First-principles data

* the gas-phase ligand exchange CuI + SiCl4 → CuCl + SiCl3I: ωB97X-D3(BJ) first reactant's reacting Cu–I bond length 2.37 Å, BO_Mayer(Cu–I) of the reacting bond in reactant 1 1.04, Hirshfeld charge q_Cu in reactant 1 0.36 e, length of the reacting Si–Cl bond in the second reactant 2.02 Å, Mayer bond order of the second reactant's reacting silicon–chlorine bond 1.25, Hirshfeld partial charge on the Si atom of the second reactant 0.34 e